Computed values

At the PBEsol ΔSCF on r2SCAN geometries level, an O atom (bonded to 1 Al at 1.72 Å and 1 Ru at 1.95 Å with an angle of 116°; 1.9 Å into the amorphous Al2O3 from the electrode's outer plane) in a stack of Ru(0001)/a-Al₂O₃/Ru(0001) (remark: atoms' shifts narrowly missed their lab check; one small model of the interface; the stack has a lower, rebuilt form; the shift's zero is unsure by a few tenths of an eV) shows an O 1s XPS chemical shift referenced to the average binding energy of amorphous Al₂O₃ sites 3 to 5.5 Å from the metal of -2.00 eV, an O 1s binding energy shift due to initial-state effects, relative to the mean over O atoms in the amorphous Al₂O₃ lying 3 to 5.5 Å from the metal of -0.21 eV and a core-hole screening contribution to the O 1s shift with respect to the average line in the amorphous Al₂O₃ between 3 and 5.5 Å from the metal of -1.79 eV.
According to PBEsol ΔSCF on HSE06 geometries, an O atom (bonded to 2 Si at 1.62 to 1.63 Å with an angle of 139°; 3.2 Å from the defect's centre; 3.5 Å into the amorphous SiO2 from the interface) at interstitial C (charge -1; spin moment 1 μB; 4.5 Å into the amorphous SiO2 from the interface) in a stack of SiO2 on 4H-SiC(11-20) (remark: atoms' shifts narrowly missed their lab check; one small model of the interface; the mean of any spin-split line) has an O 1s core-level shift relative to the same atom in the defect-free structure of -0.31 eV.
At the r2SCAN ΔSCF level, interstitial F next to interstitial F in InGaZnO4 [P2/m] (Ga and Zn ordered in rows, charge -2, on the O site with 2 Ga at 1.90 Å and 2 Zn at 1.99 to 2.34 Å, atom: O with 1 Ga at 1.81 Å and 2 Zn at 1.97 to 2.00 Å, part of the defect) (remark: such values missed their lab check) shows an O 1s binding energy minus its site-averaged value in the defect-free lattice of -1.96 eV, an initial-state term of ΔEB(O 1s) (reference: mean over O sites in the perfect lattice) of -2.10 eV and a final-state relaxation contribution to the O 1s BE shift from the perfect-lattice O site average of 0.14 eV.
At the r2SCAN ΔSCF on HSE06 geometries level, an O atom (bonded to 2 Ge at 1.78 to 1.80 Å with an angle of 136°; 0.2 Å into the amorphous Al2O3 from the interface) in a stack of Al₂O₃ on (001)-oriented Ge (remark: atoms' shifts narrowly missed their lab check; one small model of the interface) shows an O 1s binding energy shift relative to the average inside the amorphous Al₂O₃ of -0.87 eV.